DFT results

crystal, symmetry, system, functional, remark, result
HfTe, P6₃mc, -, r2SCAN, "doubtful: the k-mesh, or the interpolation on it, may be too coarse", DOS near E_F (about ±0.2 eV) 0.540 states/eV per atom; mean Fermi speed 1.737 10⁵ m/s
AuPt₃, Pmmm, on the lattice of RhPt3, LDA, -, DOS near E_F (about ±0.2 eV) 1.318 states/eV per atom; mean Fermi speed 3.410 10⁵ m/s
L12 ZrPt3, Pm-3m, +0.75% biaxial strain in the (001) plane, r2SCAN+rVV10, -, DOS near E_F (about ±0.2 eV) 0.142 states/eV per atom; energy difference ΔE with respect to the unstrained lattice 2.016 meV/atom; mean biaxial stress (tension positive) 2.640 GPa
V4Au, I4/m, on the lattice of Ta4Au, r2SCAN+SOC, -, DOS near E_F (about ±0.2 eV) 1.227 states/eV per atom
Ni₅Re, Cmmm, -, HISS, -, DOS near E_F (about ±0.2 eV) 0.421 states/eV per atom
HfTiMoPt, P4mm, -, r2SCAN+rVV10, -, DOS near E_F (about ±0.2 eV) 0.669 states/eV per atom; mean Fermi speed 3.761 10⁵ m/s
BaBiCaGe, Pmmm, on the lattice of BaCaSnBi, PBEsol, -, DOS near E_F (about ±0.2 eV) 0.507 states/eV per atom; mean Fermi speed 7.296 10⁵ m/s
Ge₂Pb₂Si, Cm, -, r2SCAN, -, DOS near E_F (about ±0.2 eV) 0.143 states/eV per atom; arithmetic mean of the Voigt and Reuss shear moduli 25.68 GPa; isotropic Young's modulus in the Voigt–Reuss–Hill (VRH) scheme 65.45 GPa; ν_VRH 0.274; longitudinal acoustic velocity (polycrystalline average) 3.489 km/s; transverse wave speed c_T in a polycrystalline solid 1.946 km/s
Ge₃SnTa₄, R3m, -, r2SCAN+SOC, -, DOS near E_F (about ±0.2 eV) 0.624 states/eV per atom
PtRhScSn, I4̄m2, -, r2SCAN+rVV10, -, DOS near E_F (about ±0.2 eV) 0.319 states/eV per atom; mean Fermi speed 3.459 10⁵ m/s
In₃LaTi₂, P4/mmm, -, PBEsol+SOC, -, DOS near E_F (about ±0.2 eV) 1.109 states/eV per atom; maximum spin magnetic moment on a single atom 0.448 Bohr magnetons; maximum absolute m_orb over all atomic sites 0.006 Bohr magnetons
LaAuSn, P63mc, +1% biaxial strain in the (0001) plane, HSE06, "doubtful: the average over energy may be far from the value at the Fermi level itself, and can even change the other way", DOS near E_F (about ±0.2 eV) 0.188 states/eV per atom